According to HSE06 ΔSCF on r2SCAN+rVV10 geometries, a Si atom (bonded to 2 H and 2 I, and to O of the surface) of intact adsorbed SiH2I2 on clean MgO(100) surface (coverage = 0.71/nm2) (remark: not checked against measurements) has a Si 2p3/2 CLS (reference: Si bonded to 2 H and 2 I in SiH2I2 gas) of -1.95 eV. According to r2SCAN ΔSCF on r2SCAN+rVV10 geometries, a Si atom (in C7H20NSi, which has no bond to the surface; bonded to 3 C and N) of reacted SiMe3(NEt2) (turned into C7H20NSi (with H from the slab, with no bond to the surface)) on (001)-oriented anatase TiO2 after surface hydroxylation (4.7 × 10¹⁴ terminal OH groups/cm²) (coverage = 0.78/nm2) (remark: not checked against measurements; the real surface's full reconstruction is left out; other products may be lower) has a core-level Si 2p3/2 binding-energy shift (relative to Si bonded to N and 3 C in gaseous SiMe3(NEt2)) of 1.53 eV, an initial-state part of the Si 2p3/2 shift (relative to Si bonded to N and 3 C in gaseous SiMe3(NEt2)) of 2.43 eV and a final-state (screening) part of the Si 2p3/2 shift (relative to Si bonded to N and 3 C in gaseous SiMe3(NEt2)) of -0.90 eV. At the r2SCAN ΔSCF on r2SCAN+rVV10 geometries level, a Si atom (bonded to 3 H and Si, and to O of the surface) of intact adsorbed Si2H6 on bare monoclinic HfO2(-111) (coverage 0.76 per nm²) (remark: not checked against measurements; at best metastable, as a reacted form is lower) shows a ΔBE(Si 2p3/2) vs. Si bonded to 3 H and Si in Si2H6(g) of -0.77 eV, an initial-state Si 2p3/2 binding energy shift with respect to Si bound to 3 H and another Si in gaseous Si2H6 of 0.82 eV and a final-state contribution to the Si 2p3/2 core-level shift relative to Si bonded to 3 H and Si in gas-phase Si2H6 of -1.59 eV. At the PBEsol ΔSCF on r2SCAN+rVV10 geometries level, a Si atom (in C8H20N2Si; bonded to H and 2 N, and to 2 Mo of the surface) of reacted SiH2(NEt2)2 (split into C8H21N2Si (on Mo) and H (on Mo)) on bare Mo(110) slab (coverage = 0.65/nm2) (remark: not checked against measurements; other products may be lower) shows a core-level Si 2p3/2 binding-energy shift (relative to Si bonded to 2 H and 2 N in gaseous SiH2(NEt2)2, after adding the adsorbate-free surface's work function) of -0.76 eV. At the PBEsol ΔSCF on r2SCAN+rVV10 geometries level, a Si atom (in Cl5Si2; bonded to 2 Cl and Si, and to O of the surface) of the adsorbed product of the step O-H* + Si2Cl6 → O-Si(SiCl3)Cl2* + HCl (SiCl3 = trichlorosilyl) on (0001) face of low quartz (α-SiO2), terminated by geminal silanols at 9.7 per nm² (coverage = 0.70/nm2) (remark: not checked against measurements; the product may have lower forms) shows a ΔBE(Si 2p3/2) vs. Si bonded to 3 Cl and Si in Si2Cl6(g) of -0.65 eV. At the all-electron r2SCAN ΔSCF on r2SCAN+rVV10 geometries level, a Si atom (bonded to 3 H and Cl) of gaseous chlorosilane (SiH3Cl) (isolated molecular species) shows a Si 2p3/2 core-level shift with respect to Si bound to 4 H atoms in gaseous SiH4 of 0.89 eV. According to PBEsol ΔSCF on r2SCAN+rVV10 geometries, a Si atom (in SiH3; bonded to 3 H, and to Al of the surface) of the adsorbed product of the step SiH3(NiPr2) → SiH3* + NiPr2* on bare Al(111) slab (coverage = 0.91/nm2) (remark: not checked against measurements; the product may have lower forms) has a ΔBE(Si 2p3/2) vs. Si bonded to 3 H and N in SiH3(NiPr2)(g) (adsorbate-free surface work function added) of -2.80 eV. According to PBEsol ΔSCF on r2SCAN+rVV10 geometries, a Si atom (in C5H16NSi2; bonded to N and 3 C) of reacted SiMe3(NHSiMe3) (split into C5H16NSi2 (on Co) and CH3 (on Co)) on bare Co(0001) slab (coverage = 0.68/nm2) (remark: not checked against measurements; other products may be lower) has a core-level Si 2p3/2 binding-energy shift (relative to Si bonded to N and 3 C in gaseous SiMe3(NHSiMe3), after adding the adsorbate-free surface's work function) of -0.19 eV. According to PBEsol ΔSCF on r2SCAN+rVV10 geometries, a Si atom (in C4H12NSi; bonded to 2 C and N, and to C of the surface) of reacted SiMe3(NMe2) (split into C4H12NSi (on C and Si) and CH3 (on Si)) on bare 4H-SiC(11-20) (coverage = 0.93/nm2) (remark: not checked against measurements; other products may be lower) has a Si 2p3/2 BE shift relative to gas-phase TMSDMA (Si bonded to N and 3 C) of 0.90 eV. According to RPBE ΔSCF on r2SCAN+rVV10 geometries, a Si atom (bonded to 4 F, and to N and Ta of the surface) of intact adsorbed SiF4 on distorted cubic TaN(100) without adsorbates (coverage = 0.65/nm2) (remark: not checked against measurements; the thin slab distorts; the surface is metastable, as it has a lower form; partly dissociated, with a bond stretched by over 18%; the slab is probably too thin, so it may be 0.4 eV off) has an EB(Si 2p3/2) + Φ(adsorbate-free surface) − EB(Si 2p3/2 of Si bonded to 4 F in gas-phase SiF4) of -5.86 eV. At the HSE06 ΔSCF on r2SCAN+rVV10 geometries level, a Si atom (bonded to 3 Cl and Si) of intact adsorbed Si2Cl6 on bare GaN(10-10) (coverage 1.01 per nm²) (remark: not checked against measurements; partly dissociated, with a bond stretched by over 18%; at best metastable, as a reacted form is lower) shows a ΔBE(Si 2p3/2) vs. Si bonded to 3 Cl and Si in Si2Cl6(g) of -1.46 eV.